According to DFT-HSE06, alpha-KHF2 (space group I4/mcm) has a calculated bandgap energy of 9.4 eV. According to DFT-r2SCAN, Li3Cr2HfS6 (space group C2/m) has a nearest-neighbour bond length d(Cr–S) of 2.44 Å, a nearest-neighbour bond length d(Hf–S) of 2.52 Å and a nearest-neighbour bond length d(Li–S) of 2.57 Å.